Simulation summary

Task: estimate the HSE06 ΔSCF on r2SCAN geometries result for the complex formed by Si substituting for La and a La-site vacancy (Si<sub>La</sub>–V<sub>La</sub>) in hexagonal lanthanum oxide (charge -2, atom: O with 1 Si at 1.64 Å and 3 La at 2.55 to 3.21 Å, 1.6 Å from the defect) (remark: such values missed their lab check).
Answer: core-level O 1s binding-energy shift (relative to the same site in the perfect crystal) 0.65 eV and core-level O 1s binding-energy shift (relative to the mean over O's sites in the perfect crystal) 0.78 eV

Q: What does PBEsol ΔSCF on r2SCAN+rVV10 geometries give for an O atom (in CH3O; bonded to C, and to Ga of the surface; accepting an H bond from O) of reacted MeOH (split into CH3O (on Ga) and H (on O)) on a-InGaZnO<sub>4</sub> (6.9 OH/nm²) (at a coverage of 0.86/nm²) (remark: not checked against measurements; one small patch, and a learned potential made the glass; the surface is metastable, as it has a lower form; other products may be lower)?
A: The core-level O 1s binding-energy shift (relative to O bonded to H and C in gaseous MeOH) is -3.09 eV.

Task: estimate the LAK ΔSCF on r2SCAN geometries result for an O atom (neighbours Ga at 1.80 Å (which has 4 O), In at 2.16 Å (6 O), In at 2.18 Å (5 O); 2.98 Å from the defect) at an O vacancy (charge +2; the missing O was bonded to 2 In and 1 Ga; nearest metals In at 2.5 Å, In at 2.6 Å, Ga at 2.9 Å, Ga at 3.1 Å and In at 3.5 Å) in amorphous In-Ga-O with In:Ga = 3:1 (remark: not checked against measurements; a learned potential made the glass; without the cell's charged background, about 0.2 eV higher per unit of positive charge).
Answer: core-level O 1s binding-energy shift (relative to its element's mean in the defect-free film) -0.09 eV

Q: What does HSE06 ΔSCF give for an O atom (bonded to 2 Si at 1.61 Å with an angle of 142°; 4.1 Å from the defect's centre; 3.6 Å into the amorphous SiO2 from the interface) at a Si dangling bond (backed by three O) (charge 0; spin moment 1 μB; 4.3 Å into the amorphous SiO2 from the interface) in a stack of SiO<sub>2</sub> layer on the (110) surface of silicon (remark: atoms' shifts narrowly missed their lab check; one small model of the interface; the mean of any spin-split line)?
A: The core-level O 1s binding-energy shift (relative to the mean line inside the amorphous SiO2 without the defect) is -0.14 eV.

Task: estimate the HSE06 ΔSCF on r2SCAN geometries result for the complex formed by Mg substituting for Zn and Si substituting for Zn (Mg<sub>Zn</sub>–Si<sub>Zn</sub>) in wurtzite zinc oxide (charge +2, atom: O with 1 Si at 1.67 Å, 1 Mg at 2.06 Å and 2 Zn at 2.15 Å, 1.7 Å from the defect) (remark: such values missed their lab check).
Answer: core-level O 1s binding-energy shift (relative to the perfect crystal) 2.31 eV

Q: What does HSE06 ΔSCF on r2SCAN geometries give for an O atom (neighbours Ga at 1.85 Å (which has 4 O), Zn at 2.04 Å (4 O), In at 2.19 Å (6 O)) in amorphous In-Ga-Zn oxide (In:Ga:Zn = 3:1:2) (defect-free, quenched sample 1) (remark: not checked against measurements; a learned potential made the glass)?
A: The core-level O 1s binding-energy shift (relative to its element's mean in the defect-free film) is -0.20 eV.

Q: What does PBEsol ΔSCF on r2SCAN geometries give for an O atom (bonded to 3 Hf at 2.00 to 2.18 Å; 4.3 Å into the monoclinic HfO2(010) from the electrode's outer plane) in a stack of monoclinic HfO<sub>2</sub>(010) sandwiched between TiN(001) electrodes with an excess of 3.7 O atoms/nm² (remark: atoms' shifts narrowly missed their lab check; one small model of the interface; the shift's zero is unsure by a few tenths of an eV)?
A: The core-level O 1s binding-energy shift (relative to the mean line 3 to 5.5 Å from the metal in the monoclinic HfO2(010)) is -0.29 eV, the initial-state part of the O 1s shift (relative to the mean line 3 to 5.5 Å from the metal in the monoclinic HfO2(010)) is -0.33 eV and the final-state (screening) part of the O 1s shift (relative to the mean line 3 to 5.5 Å from the metal in the monoclinic HfO2(010)) is 0.04 eV.

Q: What does r2SCAN ΔSCF on r2SCAN+rVV10 geometries give for an O atom (bonded to H and C, and to 2 Mo of the surface) of intact adsorbed hexafluoroacetylacetone (enol) on Mo(110)-(2×1)-O (θ = 1/2, 3-fold hollow sites) (at a coverage of 0.89/nm²) (remark: not checked against measurements; at best metastable, as a reacted form is lower)?
A: The core-level O 1s binding-energy shift (relative to O bonded to H and C in gaseous Hhfac, after adding the adsorbate-free surface's work function) is -1.60 eV, the initial-state part of the O 1s shift (relative to O bonded to H and C in gaseous Hhfac, after adding the adsorbate-free surface's work function) is 1.12 eV and the final-state (screening) part of the O 1s shift (relative to O bonded to H and C in gaseous Hhfac, after adding the adsorbate-free surface's work function) is -2.72 eV.

Task: estimate the PBEsol ΔSCF on r2SCAN+rVV10 geometries result for an O atom (bonded to C, and to Si of the surface) of intact adsorbed hexafluoroacetylacetone (enol) on adsorbate-free Si(100) with buckled Si-Si dimers in a p(2×2) arrangement (at a coverage of 0.85/nm²) (remark: not checked against measurements).
Answer: core-level O 1s binding-energy shift (relative to O bonded to C in gaseous Hhfac) -1.48 eV

Q: What does LAK ΔSCF on r2SCAN geometries give for an O atom (neighbours Zn at 1.95 Å (which has 3 O), Zn at 1.99 Å (4 O), In at 2.07 Å (4 O); 2.84 Å from the defect) at an O vacancy holding one H (charge +1; as H on metal; the missing O was bonded to 1 In, 1 Ga and 2 Zn; nearest metals Zn at 2.0 Å, Zn at 2.0 Å, Ga at 2.2 Å, In at 2.9 Å and Zn at 3.1 Å) in amorphous In-Ga-Zn oxide (In:Ga:Zn = 2:1:2) (remark: not checked against measurements; a learned potential made the glass; includes a lasting rearrangement of the glass; without the cell's charged background, about 0.2 eV higher per unit of positive charge)?
A: The core-level O 1s binding-energy shift (relative to its element's mean in the defect-free film) is 0.32 eV.

Q: What does r2SCAN ΔSCF give for interstitial O in bixbyite In2O3 (space group Ia-3) (charge 0, atom: O with 1 O at 1.50 Å and 2 In at 2.09 to 2.16 Å, part of the defect) (remark: such values missed their lab check)?
A: The core-level O 1s binding-energy shift (relative to the perfect crystal) is 1.68 eV, the initial-state part of the O 1s shift (relative to the perfect crystal) is 1.16 eV and the final-state (screening) part of the O 1s shift (relative to the perfect crystal) is 0.52 eV.

Q: What does PBEsol ΔSCF on HSE06 geometries give for an O atom (bonded to 1 Si at 1.61 Å and 1 Hf at 1.98 Å with an angle of 124°; 3.6 Å from the defect's centre; 0.1 Å into the amorphous SiO2 from the interface) at an O vacancy (charge -2; 1.8 Å into the monoclinic HfO2 from the interface) in a stack of monoclinic HfO<sub>2</sub>(001) slab supported on non-crystalline SiO<sub>2</sub> (remark: atoms' shifts narrowly missed their lab check; one small model of the interface)?
A: The core-level O 1s binding-energy shift (relative to the same atom without the defect) is -1.32 eV, the initial-state part of the O 1s shift (relative to the same atom without the defect) is -1.36 eV and the final-state (screening) part of the O 1s shift (relative to the same atom without the defect) is 0.04 eV.

Task: estimate the PBEsol ΔSCF on r2SCAN+rVV10 geometries result for an O atom (bonded to H and P; accepting an H bond from O, donating an H bond to O; one of 2 alike) of intact adsorbed BuPO3H2 on dehydrated a-SiO<sub>2</sub> (strained, exposed Si sites, 1.4 free OH nm⁻²) (at a coverage of 0.69/nm²) (remark: not checked against measurements; one small patch, and a learned potential made the glass; the surface is metastable, as it has a lower form; at best metastable, as a reacted form is lower).
Answer: core-level O 1s binding-energy shift (relative to O bonded to H and P in gaseous BuPO3H2) -0.05 eV

Q: What does PBEsol ΔSCF on HSE06 geometries give for an O atom (bonded to 3 Al at 1.73 to 2.00 Å; 4.0 Å from the defect's centre; 2.6 Å into the amorphous Al2O3 from the interface) at interstitial H (charge -1; 0.3 Å into the amorphous ZrO2 from the interface) in a stack of a-ZrO<sub>2</sub>/a-Al<sub>2</sub>O<sub>3</sub> stack (remark: atoms' shifts narrowly missed their lab check; one small model of the interface; includes this model's interface dipole)?
A: The core-level O 1s binding-energy shift (relative to the mean line inside the amorphous ZrO2 without the defect) is 0.21 eV, the initial-state part of the O 1s shift (relative to the mean line inside the amorphous ZrO2 without the defect) is -0.93 eV and the final-state (screening) part of the O 1s shift (relative to the mean line inside the amorphous ZrO2 without the defect) is 1.14 eV.

Q: What does r2SCAN ΔSCF give for Au substituting for Al (Au<sub>Al</sub>) in alpha-alumina (space group R-3c) (charge -2, atom: O with 3 Al at 1.78 to 1.86 Å, 1 Au at 2.09 Å and 1 O at 2.30 Å, 2.1 Å from the defect) (remark: such values missed their lab check)?
A: The core-level O 1s binding-energy shift (relative to the perfect crystal) is -1.46 eV, the initial-state part of the O 1s shift (relative to the perfect crystal) is -1.18 eV and the final-state (screening) part of the O 1s shift (relative to the perfect crystal) is -0.28 eV.

Q: What does HSE06 ΔSCF give for an O atom (bonded to 2 Zr at 2.02 to 2.11 Å and 1 Hf at 2.13 Å; 3.2 Å from the defect's centre; 1.9 Å into the orthorhombic Hf0.5Zr0.5O2 from the interface) at an O vacancy (charge -2; 0.3 Å into the orthorhombic Hf0.5Zr0.5O2 from the interface) in a stack of orthorhombic Hf0.5Zr0.5O2(100) on amorphous SiO2 (remark: atoms' shifts narrowly missed their lab check; one small model of the interface; the alloy is an ordered stand-in)?
A: The core-level O 1s binding-energy shift (relative to the mean line inside the orthorhombic Hf0.5Zr0.5O2 without the defect) is -0.66 eV.

Task: estimate the r2SCAN ΔSCF on r2SCAN+rVV10 geometries result for an O atom (bonded to C, and to 2 Al of the surface) of intact adsorbed HCHO on bare (110) face of NiAl (at a coverage of 1.08/nm²) (remark: not checked against measurements).
Answer: core-level O 1s binding-energy shift (relative to O bonded to C in gaseous HCHO, after adding the adsorbate-free surface's work function) -3.43 eV, initial-state part of the O 1s shift (relative to O bonded to C in gaseous HCHO, after adding the adsorbate-free surface's work function) 0.89 eV and final-state (screening) part of the O 1s shift (relative to O bonded to C in gaseous HCHO, after adding the adsorbate-free surface's work function) -4.32 eV

Task: estimate the r2SCAN ΔSCF result for an O atom (neighbours Ga at 1.82 Å (which has 4 O), Zn at 1.94 Å (4 O), Zn at 2.08 Å (5 O)) in amorphous In-Ga-Zn-O (In:Ga:Zn = 1:1:4) (non-defective cell, melt-quench realization 1) (remark: not checked against measurements; a learned potential made the glass).
Answer: core-level O 1s binding-energy shift (relative to its element's mean in the defect-free film) -0.18 eV

Q: What does r2SCAN ΔSCF give for interstitial H in Si2N2O (space group Cmc21) (charge -1, atom: O with 2 Si at 1.61 to 1.66 Å, 2.2 Å from the defect) (remark: such values missed their lab check)?
A: The core-level O 1s binding-energy shift (relative to the perfect crystal) is -1.49 eV, the initial-state part of the O 1s shift (relative to the perfect crystal) is -1.37 eV and the final-state (screening) part of the O 1s shift (relative to the perfect crystal) is -0.12 eV.

Q: What does HSE06 ΔSCF give for an O atom (bonded to 2 Si at 1.61 to 1.69 Å with an angle of 133°; 1.6 Å from the defect's centre; at the Si/SiO2 interface at the channel's upper face) at a Si dangling bond (backed by two Si and one O) (charge +1; 0.9 Å into the Si from the Si/SiO2 interface at the channel's upper face) in a stack of HfO<sub>2</sub>/nitrided SiO<sub>2</sub> bilayer on a (001)-oriented silicon substrate (remark: atoms' shifts narrowly missed their lab check; one small model of the interface)?
A: The core-level O 1s binding-energy shift (relative to the same atom without the defect) is 0.76 eV.

Q: What does HSE06 ΔSCF on r2SCAN geometries give for an O atom (neighbours Ga at 1.87 Å (which has 4 O), Zn at 2.01 Å (4 O), Ga at 2.15 Å (5 O), In at 2.22 Å (5 O)) in amorphous In-Ga-Zn-O (In:Ga:Zn = 1:1:2) (non-defective cell, melt-quench realization 3) (remark: not checked against measurements; a learned potential made the glass)?
A: The core-level O 1s binding-energy shift (relative to its element's mean in the defect-free film) is 0.43 eV.

Task: estimate the LAK ΔSCF on r2SCAN geometries result for an O atom (neighbours Ga at 1.87 Å (which has 4 O), In at 2.08 Å (5 O), In at 2.48 Å (6 O)) in amorphous In-Ga-Zn-O (In:Ga:Zn = 1:3:2) (non-defective cell, melt-quench realization 1) (remark: not checked against measurements; a learned potential made the glass).
Answer: core-level O 1s binding-energy shift (relative to its element's mean in the defect-free film) -0.75 eV

Task: estimate the r2SCAN ΔSCF result for an O atom (neighbours Ga at 1.80 Å (which has 4 O), Zn at 1.88 Å (4 O), Ga at 2.02 Å (5 O)) in amorphous Ga-Zn-O with Ga:Zn = 2:1 (non-defective cell, melt-quench realization 1) (remark: not checked against measurements; a learned potential made the glass).
Answer: core-level O 1s binding-energy shift (relative to its element's mean in the defect-free film) -0.10 eV

Q: What does PBEsol ΔSCF on r2SCAN+rVV10 geometries give for an O atom (in OH; bonded to H, and to Hf of the surface; accepting an H bond from O) of reacted H2O (split into OH (on Hf) and H (on O)) on clean monoclinic HfO<sub>2</sub>(-111) surface (at a coverage of 0.76/nm²) (remark: not checked against measurements; other products may be lower)?
A: The core-level O 1s binding-energy shift (relative to O bonded to 2 H in gaseous H2O) is -3.71 eV.